| Formula | Case | Functional | Remark | Result |
|---|---|---|---|---|
| α-cristobalite SiO2(101) surface with a single-silanol density of 4.9 nm⁻² | reaction O-H* + O-BCl2* → (O)2BCl* + HCl (later ligand exchange; following O-H* + BCl3 → O-BCl2* + HCl; the grafted B is bonded to one O of the surface), 1.63 nm² simulation cell | r2SCAN+rVV10 | this method missed its lab check on barriers | Ea 0.79 eV; reverse barrier from the adsorbed products 0.67 eV |
| F-terminated Si(100)-(2×1), one F per dimer atom | etch step (*Si)SiF3 → *SiF + SiF2(g) (SiF2 leaving; once the site has reacted with 2 F2), in-plane supercell area: 1.18 nm2 | r2SCAN+rVV10 | this method missed its lab check on barriers | Ea 2.24 eV; reverse barrier from the adsorbed products 0.09 eV; overall activation energy with desorption included, taken as the largest climb from any state to a later one 2.53 eV |
| NH2/NH-terminated amorphous Si3N4 (4.3 NH2/nm², 4.3 NH/nm²) | reaction [C7H5O2]* + MoCl5 → Cl* + [C7H5O2]MoCl4 at a full inhibitor layer of benzoic acid (bound by PhCOOH + NH2* → C7H5O2* + NH3; 4.3 per nm²), less one molecule per cell,, 1.16 nm² periodic slab model | HSE06-D3(BJ)//r2SCAN+rVV10 | not checked against measurements; its edge-sharing tetrahedra may be unusually reactive; its electronic state is in doubt; one patch of a glass that a learned potential made; the slab has a lower form | activation energy Ea referenced to the adsorbed state 2.17 eV |
| hydroxylated α-Al2O3(0001) surface (15.3 bridging OH nm⁻²) | reaction O-H* + MgCp2 → O-Mg(C5H5)* + CpH (first ligand exchange), 1.37 nm² simulation cell | ωB97M-V//r2SCAN+rVV10 | r2SCAN+rVV10 missed its lab check on barriers; a higher saddle may lie on the way | Ea (relative to the adsorbed state) 0.70 eV; transition-state energy relative to the separated reactants -0.41 eV; reverse activation barrier with an intermediate as starting state 0.85 eV; overall reaction barrier, maximum energy rise from any state to a subsequent state, including product desorption 0.91 eV |